Formula & Space group & System & Theory & Remark & Surface energy [J/m2] \\
\hline
In3B2PAs4 & Imm2 & (010) surface, film 7.6 angstroms in thickness & HSE06 & doubtful: it includes the strain energy of another functional's geometry & 0.49 \\
RbAuCdS2 & Pcca & (001) surface, film 10.4 angstroms in thickness & r2SCAN+D4+SOC & doubtful: it includes the strain energy of another functional's geometry & 0.65 \\
EuCd2Sb2 & P-3m1 & (0001) surface, film 7.4 angstroms in thickness & r2SCAN & - & 0.40 \\
Y2PbTe4 & C2/m & (001) surface, film 20.4 angstroms in thickness & HSE12+SOC & doubtful: it includes the strain energy of another functional's geometry & 0.70 \\